NiW3B4 [Cm, monoclinic] / r2SCAN+rVV10 / ΔE_f -0.28 eV atom⁻¹
PbSi4GeC4 [Cm, monoclinic] / optB88-vdW (remark: doubtful: it includes the strain energy of another functional's geometry) / ΔE_f 0.33 eV atom⁻¹